First-principles data

[r2SCAN+D3(BJ)-ATM] Sr2Ca3Zn2 (C2/m): volume = 35.9 Å³ per atom
[r2SCAN+rVV10] orthorhombic Al₆CoCu (Pmmm), neutral vacancy on the cobalt sublattice, periodic cell with 32 atoms: density of states within about 0.4 eV of the Fermi level = 0.403 states/eV per atom
[r2SCAN meta-GGA] tetragonal Cl₄HNa₅(100) slab (I4/mmm), film thickness 7.8 Å: surface energy = 0.36 J/m²
[HSE06 hybrid DFT] monoclinic AlNi₄SbZr₂ (C2/m): density of states within about 0.4 eV of the Fermi level = 0.395 states/eV per atom
[r2SCAN meta-GGA] Pd2In3 (P-3m1): calculated band gap = 0.00 eV
[HSE12s] orthorhombic NbPdSi(010) slab (Pnma), film thickness 3.7 Å: density of states within about 0.2 eV of the Fermi level = 0.492 states/eV per atom
[GGA-PBEsol] tetragonal Mn₃TaV₂ (P4/mmm), neutral manganese-on-vanadium antisite defect, periodic cell with 24 atoms: density of states within about 0.4 eV of the Fermi level = 0.661 states/eV per atom, spin polarisation near the Fermi level = 18.35 %, net spin moment of the cell = 1.639 μB, largest spin moment on one atom = 1.774 μB
[GGA-PBEsol] orthorhombic AgGe₃La₂Ni₄ (C222), arsenic atom occupying a germanium lattice site (4-fold site), on 1 of 9 sublattice sites: substitution energy = -0.55 eV